First-principles data

rhombohedral Ni4AgCuSn2 (R3m, rhombohedral) / DFT (PBEsol) / cell length a 4.249 Å / lattice parameter c 20.91 Å / ρ_calc 9.807 g cm⁻³ / mean NN distance 2.535 Å
Cs2TlFeF6 (Fm-3m), +3.38% shear strain between [110] and [001] / SevenNet-0 (machine-learned potential) / strain energy per atom 0.644 meV atom⁻¹ / shearing stress 0.296 GPa
rhombohedral LaGa2BO6 (R32, rhombohedral) / MACE-MPA-0 (machine-learned potential) / C11 141.7 GPa / C12 220.1 GPa / C13 66.70 GPa / C33 204.1 GPa / C44 -12.53 GPa
orthorhombic ZrNiSi2 (Pmc21, orthorhombic), +1.5% biaxial strain parallel to (100) / MACE-MPA-0 (machine-learned potential) / volume 15 A^3/atom